Computed values

We ran RPBE ΔSCF on r2SCAN+rVV10 geometries on an S atom (bonded to H and C, and to Mo of the surface) of intact adsorbed BuSH on p(2×1)-O/Mo(110) (0.5 ML, threefold hollow) (adsorption density 0.89 nm⁻²) (remark: not checked against measurements; at best metastable, as a reacted form is lower) and found that its core-level S 2p3/2 binding-energy shift (relative to S bonded to H and C in gaseous BuSH, after adding the adsorbate-free surface's work function) is -0.44 eV.

We ran PBEsol ΔSCF on r2SCAN+rVV10 geometries on an S atom (in C2H5S; bonded to C, and to La of the surface; accepting 4 H bonds from O) of reacted EtSH (split into C2H5S (on La) and H (on O)) on hydroxylated h-La2O3(0001) with 10.0 OH nm⁻² (adsorption density 0.83 nm⁻²) (remark: not checked against measurements; one of several forms of this termination; the surface is metastable, as it has a lower form; other products may be lower; a little less sure, as it converged slowly) and found that its ΔBE(S 2p3/2) vs. S bonded to H and C in EtSH(g) is -4.20 eV.

When an S atom (bonded to 2 Si and Ni of the surface) of adsorbed atomic S on clean (010) face of orthorhombic NiSi (Pnma, shortest axis b) (adsorption density 0.89 nm⁻²) is calculated with PBEsol ΔSCF on r2SCAN+rVV10 geometries (remark: not checked against measurements; the thin slab distorts; the surface is metastable, as it has a lower form; a bond of the surface opens), the sulfur 2p3/2 core-electron binding energy shift (ΔCEBE) from S bonded to 2 H in gaseous H2S, after addition of the work function of the surface without adsorbate is -3.57 eV.

When an S atom (in OS; bonded to O, and to Co and Si of the surface) of reacted SOCl2 (split into OS (on Co and Si) and 2 × Cl (on Co and Si)) on clean CoSi2(111) surface with Si–Co–Si trilayer termination (adsorption density 0.91 nm⁻²) is calculated with PBEsol ΔSCF on r2SCAN+rVV10 geometries (remark: not checked against measurements; other products may be lower), the S 2p3/2 binding energy plus the adsorbate-free surface's work function, minus the 2p3/2 binding energy of S bonded to O and 2 Cl in gas-phase SOCl2 is -5.88 eV.